Compound  Space group  Functional  Mean interband ε2 from 800 to 2500 nm
VCrMn<sub>2</sub>  P4/mmm, #123  r²SCAN  13
CaNb2Ga4  I4/mmm  r²SCAN  30
Y3ScAl8  R3m  r²SCAN  29
Y4SnGeTe2  I-4m2  r²SCAN+rVV10  15
BaLaIn  P4/nmm  r²SCAN  25
Ta<sub>2</sub>Zn<sub>3</sub>Al  P6<sub>3</sub>/mmc, #194  r²SCAN  32
MnRh4Al3  I4/mmm  r²SCAN  24
Lu<sub>2</sub>Ir<sub>3</sub>Si<sub>5</sub>  Ibam, #72  r²SCAN  32
Sc<sub>4</sub>AuAsSe<sub>2</sub>  P2/m, #10  r²SCAN  22
YPt<sub>3</sub>B  P2<sub>1</sub>/m, #11  r²SCAN  35
Ce<sub>2</sub>Sb  I4/mmm, #139  r²SCAN+rVV10  28
Mg<sub>2</sub>TiRh<sub>4</sub>Ga  P4/mmm, #123  r²SCAN  29
TiZn<sub>2</sub>Si  P4/mmm, #123  r²SCAN  17
Sc<sub>3</sub>AlO  Cmmm, #65  r²SCAN  26
La3BiTe2  Cmmm  r²SCAN+rVV10  2.5
BaMgIrGa<sub>2</sub>  P4/mmm, #123  r²SCAN  7.2
Sr<sub>2</sub>Pd<sub>2</sub>Ge<sub>3</sub>  Cmcm, #63  r²SCAN  22
Au<sub>2</sub>TiSn  P4/mmm, #123  r²SCAN  48
Ca2LaZn4Si4  Immm  r²SCAN  15
Y3InTe2  Immm  r²SCAN+rVV10  21
HfIr  P21/m  r²SCAN  30
Sc<sub>3</sub>PdAl<sub>3</sub>Sn<sub>2</sub>  P-62m, #189  r²SCAN  21
Y3RuIn3Sn2  P-62m  r²SCAN  20
Ti4GaC3  P63/mmc  r²SCAN  26
Sr2CuGa7  P-4m2  r²SCAN  26
Sc6FeAs2  P-62m  r²SCAN  29
SrPd<sub>6</sub>Al<sub>12</sub>  R-3m, #166  r²SCAN  41
Y2NbRh3  R-3m  r²SCAN  30
RuPt<sub>3</sub>  P4/mmm, #123  r²SCAN  96
SrPtAu<sub>11</sub>  C2/m, #12  r²SCAN  35
CaLaZnSi3  Fmmm  r²SCAN  31
LaYGaAl  Amm2  r²SCAN  28